First-principles data

* amorphous SiO2 with 4.1 OH per nm², band of the symmetric N-C stretch of CH3 bonded to N (one mode per cell) at the reacting site after the step O-H* + O-Hf(C5H5)(NMe2)2* → (O)2Hf(C5H5)(NMe2)* + HNMe2 (earlier: HfCp(NMe2)3 binds at O-H and loses NMe2 as HNMe2), 1.5 nm² cell: DFT-PBEsol (remark: not checked against measurements; one small patch, and a learned potential made the glass; the product may have lower forms; rough, from few k-points) in-plane IR intensity per cell (x + y) 96 km/mol
* bare Mo(110), band of the C-H stretch of CH3 bonded to Mo and Si (the 2nd highest in wavenumber of 3 such; one mode per cell) at the reacting site after the step SiHMe3 → SiMe3* + H*, 1.1 nm² cell: rev-vdW-DF2 (remark: not checked against measurements; the product may have lower forms) infrared intensity per cell for polarization perpendicular to the surface 0.4 km/mol
* Si0.5Ge0.5(100) surface with OH on the dimer Si and H on the dimer Ge, in a zigzag pattern along each row, band of the bend of OH bonded to Si (mixed with the Si-O stretch of OH bonded to Si; motion of the slab's own bonds; one mode per cell) at the reacting site after the step O-H* + Hf(NMe2)4 → O-Hf(NMe2)3* + HNMe2, in-plane cell area of 1.2 nm²: r2SCAN+rVV10 (remark: not checked against measurements; one random arrangement of the alloy; the product may have lower forms) infrared intensity per cell for polarization perpendicular to the surface 0.5 km/mol
* hydroxylated α-Al2O3(0001) with a bridging OH density of 15.3 nm⁻², band of the Hf-O stretch of O bonded to two Al and Hf (mixed with the Al-O stretch of O bonded to two Al and Hf; one mode per cell) at the reacting site after the step O-H* + HfBr4 → O-HfBr3* + HBr, in-plane cell area of 1.4 nm²: DFT-PBEsol (remark: not checked against measurements; the product may have lower forms; rough, from few k-points) in-plane IR intensity per cell (x + y) 380 km/mol
* β-Si3N4(0001) covered with NH2 (6.0 nm⁻²) and NH (6.0 nm⁻²), band of the bend of NH bonded to two Si (the higher in wavenumber of 2 such; one mode per cell) at the reacting site before the step N-H* + Ru(EtCp)(dmpd) → N-Ru(EtCp)* + Hdmpd (dmpd = 2,4-dimethylpentadienyl), in-plane cell area of 1.5 nm²: rev-vdW-DF2 (remark: not checked against measurements) infrared intensity per cell for polarization perpendicular to the surface 8.4 km/mol
* clean Al(111), band of the Mo-C stretch of C bonded to Mo and O (one mode per cell) at the reacting site after the step Mo(CO)6 → Mo(CO)5* + CO*, in-plane cell area of 1.1 nm²: DFT-PBEsol (remark: not checked against measurements; the product may have lower forms) infrared intensity per cell for polarization perpendicular to the surface 0.5 km/mol
* (2×1)-reconstructed Si(100) surface with each dimer atom capped by a single H, band of the antisymmetric stretch of H bonded to two B (the lower in wavenumber of 2 such; one mode per cell) at the reacting site after the step Si-H* + B2H6 → Si-B2H5* + H2, in-plane cell area of 1.2 nm²: r2SCAN+rVV10 (remark: not checked against measurements; the product may have lower forms) infrared intensity per cell for polarization perpendicular to the surface 43 km/mol
* hydroxylated m-HfO2(001) surface at a bridging OH coverage of 7.6 nm⁻², band of the O-H stretch of weakly hydrogen-bonded OH bonded to two Hf (one mode per cell) at the reacting site before the step O-H* + (O)2HfCl2* → (O)3HfCl* + HCl (earlier: HfCl4 binds at O-H and loses Cl as HCl, then the grafted group loses Cl as HCl to another O-H; one surface proton had also moved), in-plane cell area of 1.1 nm²: rev-vdW-DF2 (remark: not checked against measurements) infrared intensity per cell for polarization perpendicular to the surface 35 km/mol